PBEsol gives the (10-10) surface of WTi2O6 in P-31m (12.9 Å film) (remark: doubtful: the cell isn't fully relaxed) a γ_surf of 1.4 J m-2.
rev-vdW-DF2 predicts that the (100) surface of hafnium zirconium niobium silicide (HfZrNb2Si2) in I4mm (film thickness 7.6 Å) (remark: doubtful: it includes the strain energy of another functional's geometry) has a γ_surf of 2.6 J m-2.